Computed values

| compound | space group | case | theory | mean distance to the nearest neighbour [Å] | distance between the film's outermost nuclei [Å] | shortest distance between two atoms [Å] |
|---|---|---|---|---|---|---|
| Mg<sub>3</sub>RhGa<sub>2</sub> | Immm | (001) surface, t<sub>film</sub> = 7.7 Å | r²SCAN | 2.674 | 5.398 | 2.556 |
| Sc<sub>3</sub>Zn<sub>4</sub>Si<sub>2</sub> | P-62m | (10-10) surface, t<sub>film</sub> = 22.2 Å | r²SCAN | 2.600 | 21.36 | 2.494 |